Within DFT (r2SCAN), As2CrO6 in P-31m, #162 is found to have a density of electronic states g(E) within roughly 0.4 eV on either side of the Fermi level of 0.249 states/eV per atom, a spin polarization near EF of 74.22 % and a maximum site-projected spin moment of 3.522 μ_B.
I substituting for Se in YSe in I4/mmm (under -2.4% of biaxial strain in the (001) plane, 1 in 16) was studied in DFT (PBEsol), where its density of electronic states g(E) within roughly 0.4 eV on either side of the Fermi level equals 0.484 states/eV per atom.
Within DFT (r2SCAN), a neutral Au vacancy in B2 ZnAu in Pm-3m (32-atom cell) is found to have a density of electronic states g(E) within roughly 0.4 eV on either side of the Fermi level of 0.233 states/eV per atom.
Within DFT (PBEsol), an ultrathin sheet of WRe2S6 is found to have a density of electronic states g(E) within roughly 0.4 eV on either side of the Fermi level of 0.603 states/eV per atom.
Ta replacing Mo in HfMoSe3Te in P3m1, #156 (1 in 4) was studied in DFT (LDA), where its density of electronic states g(E) within roughly 0.4 eV on either side of the Fermi level equals 0.525 states/eV per atom.
Zr replacing Li in B2 LiHg (1 in 16) was studied in revTPSS, where its density of electronic states g(E) within roughly 0.4 eV on either side of the Fermi level equals 0.390 states/eV per atom.
TaAlB4 in Pmmm, #47 was studied in revTPSS, where its density of electronic states g(E) within roughly 0.4 eV on either side of the Fermi level equals 0.193 states/eV per atom.
Within DFT (PBEsol), a neutral C vacancy in TiWCP in P-6m2, #187 (32-atom cell) is found to have a density of electronic states g(E) within roughly 0.4 eV on either side of the Fermi level of 0.376 states/eV per atom.
Within DFT (LDA), TiRuIrAl in P4mm, #99 is found to have a density of electronic states g(E) within roughly 0.4 eV on either side of the Fermi level of 0.443 states/eV per atom.
body-centered cubic Au was studied in DFT (PBEsol) (remark: doubtful), where its density of electronic states g(E) within roughly 0.4 eV on either side of the Fermi level equals 0.246 states/eV per atom.
In replacing W (site 3 of 3) in TaW3S8 in Pmm2, #25 (1 in 6) was studied in r²SCAN+D3(BJ), where its density of electronic states g(E) within roughly 0.4 eV on either side of the Fermi level equals 0.417 states/eV per atom.
Within DFT (PBEsol), P replacing Ge in Pb2CGe in P-4m2, #115 (25% P) is found to have a density of electronic states g(E) within roughly 0.4 eV on either side of the Fermi level of 0.294 states/eV per atom.
Li replacing Au in NiCu2Au in P2/m, #10 (25% Li) was studied in DFT (PBEsol), where its density of electronic states g(E) within roughly 0.4 eV on either side of the Fermi level equals 0.593 states/eV per atom.
Within DFT (r2SCAN), Cu replacing Zn in C15 HfZn2 in Fd-3m, #227 (25% Cu) is found to have a density of electronic states g(E) within roughly 0.4 eV on either side of the Fermi level of 0.938 states/eV per atom.
Within PW91, a neutral interstitial C atom in Mo2N in P63/mmc, #194 (24-atom cell) is found to have a density of electronic states g(E) within roughly 0.4 eV on either side of the Fermi level of 0.529 states/eV per atom.
A neutral Se vacancy (site 3 of 3) in TiPtSSe3 in P3m1, #156 (24-atom cell) was studied in rev-vdW-DF2, where its density of electronic states g(E) within roughly 0.4 eV on either side of the Fermi level equals 0.380 states/eV per atom.
A neutral Hf vacancy in MoSi2-type Hf2Cu (under -1% of biaxial strain in the (001) plane, 27-atom cell) was studied in DFT (r2SCAN), where its density of electronic states g(E) within roughly 0.4 eV on either side of the Fermi level equals 0.662 states/eV per atom.
Within DFT (PBE), a neutral Ni vacancy (11-fold site) in Co3Ni3P4 in Pmm2, #25 (30-atom cell) (remark: doubtful: the average over energy may be far from the value at the Fermi level itself, and can even change the other way) is found to have a density of electronic states g(E) within roughly 0.4 eV on either side of the Fermi level of 0.451 states/eV per atom.
A neutral Pt-on-Zr antisite (site 1 of 3) in Zr3PtS4Te4 in Pm, #6 (24-atom cell) was studied in r²SCAN+rVV10, where its density of electronic states g(E) within roughly 0.4 eV on either side of the Fermi level equals 0.174 states/eV per atom.
Ge replacing In in InBSb2 in P-4m2, #115 (1 in 8) was studied in DFT (PBEsol) (remark: doubtful), where its density of electronic states g(E) within roughly 0.4 eV on either side of the Fermi level equals 0.211 states/eV per atom.
Neutral interstitial N in VMoN2 in P-6m2, #187 (32-atom cell) was studied in DFT (LDA), where its density of electronic states g(E) within roughly 0.4 eV on either side of the Fermi level equals 0.470 states/eV per atom.
Within BLYP, the Li2Mg(100) surface in Cmcm, #63 (12.2 Å film) is found to have a density of electronic states g(E) within roughly 0.4 eV on either side of the Fermi level of 0.531 states/eV per atom.
Within DFT (PBE), S replacing N (next to 3 Ta and 3 V) in TaNbVN3 in P3m1, #156 (1 in 12) is found to have a density of electronic states g(E) within roughly 0.4 eV on either side of the Fermi level of 0.179 states/eV per atom.
Al replacing Ga in A15 Nb3Ga (25% Al) was studied in optB88-vdW, where its density of electronic states g(E) within roughly 0.4 eV on either side of the Fermi level equals 1.264 states/eV per atom.
An ultrathin sheet of TiWS2Se2 was studied in DFT (r2SCAN), where its density of electronic states g(E) within roughly 0.4 eV on either side of the Fermi level equals 0.361 states/eV per atom.
Within DFT (PBE), Al replacing Si in orthorhombic PtSi (25% Al) is found to have a density of electronic states g(E) within roughly 0.4 eV on either side of the Fermi level of 0.207 states/eV per atom.
Ti3Co3Ge2Si in P3 was studied in rSCAN, where its density of electronic states g(E) within roughly 0.4 eV on either side of the Fermi level equals 0.696 states/eV per atom.
Within vdW-DF-cx, the IrPtSi2(100) surface in Pmn21, #31 (5.3 Å film) is found to have a density of electronic states g(E) within roughly 0.4 eV on either side of the Fermi level of 0.425 states/eV per atom.
The (010) surface of orthorhombic NiGe in Pnma (6.9 Å film) was studied in DFT (LDA), where its density of electronic states g(E) within roughly 0.4 eV on either side of the Fermi level equals 0.505 states/eV per atom.
A neutral Mo-on-W antisite (site 1 of 2) in NbW2MoSe8 in Pmm2, #25 (24-atom cell) was studied in PBE+D3(BJ) (remark: doubtful), where its density of electronic states g(E) within roughly 0.4 eV on either side of the Fermi level equals 0.275 states/eV per atom.
Within DFT (PBEsol), Ga replacing Ge in CaNiGeH in P4/nmm, #129 (25% Ga) is found to have a density of electronic states g(E) within roughly 0.4 eV on either side of the Fermi level of 0.378 states/eV per atom.
Within DFT (PBE), Ge replacing C in TaMoCN in R3m, #160 (1 in 7) is found to have a density of electronic states g(E) within roughly 0.4 eV on either side of the Fermi level of 0.387 states/eV per atom.